Mg₂SrAs₂ in P-3m1, #164, (10-11) facet, 13.5 Å film by HSE -> computed smallest direct gap 2.170 eV
Zn₃Cd₂S₄Se in Imm2, #44 by LDA -> computed smallest direct gap 0.953 eV